Simulation summary

In2AlP2As [P3m1], -0.8% biaxial strain in the (0001) plane by DFT-HSE06 → calculated minimum vertical band gap 1.408 eV, directionally averaged hole effective mass (harmonic mean) 0.233 m₀, E_strain 1.592 meV per atom, average in-plane normal stress (+ tensile, − compressive) -1.234 GPa
Hg2Zn2S3Te [R3m] by SevenNet-l3i5 (machine-learned potential) (remark: without LO-TO splitting) → highest-frequency Γ mode without LO–TO splitting 313 cm-1
Sr2Pt3LiAs4 [P-4m2] by PET-OMAD-S (machine-learned potential) → bulk modulus B_0 95 GPa
Cu8GaGe2 [Immm] by PET-OMat-S (machine-learned potential) → V/N 13.2 Å³ per atom